Calculated properties

Q: What does r2SCAN + harmonic transition-state theory give for an interfacial Si dangling bond (O₂Si back-bonds) at the Si(001)/SiO2 interface, structural model 2 (0.9 Å into the amorphous SiO2 from interface 1, total charge 0, reaction: Si-H + H′2 → Si-H′ + HH′) (remark: one path at one site in one model; only H's modes are counted; no tunnelling; the same calculation in HSE06 missed its lab check)?
A: The kinetic isotope effect on the forward rate, hydrogen over deuterium (at 125 °C) is 2.1, the kinetic isotope effect on the forward rate, hydrogen over deuterium (at 400 °C) is 2.1, the kinetic isotope effect on the reverse rate, hydrogen over deuterium (at 125 °C) is 1.9 and the kinetic isotope effect on the reverse rate, hydrogen over deuterium (at 400 °C) is 2.0.

Q: What does r2SCAN + harmonic transition-state theory give for the dangling bond of a carbon antisite (top-layer silicon site, bonded to three carbon atoms) near the polar-face 4H-SiC–SiO2 interface of model 4 (0.9 Å into the 4H-SiC from interface 1, the Si face, (0001), of 4H-SiC against SiO2, total charge +1, reaction: C-H + H on an anion → bare C + H2) (remark: one path at one site in one model; the reactants have a lower arrangement; only H's modes are counted; no tunnelling; the same calculation in HSE06 missed its lab check)?
A: The kinetic isotope effect on the forward rate, hydrogen over deuterium (at 125 °C) is 9.8 and the kinetic isotope effect on the forward rate, hydrogen over deuterium (at 400 °C) is 3.8.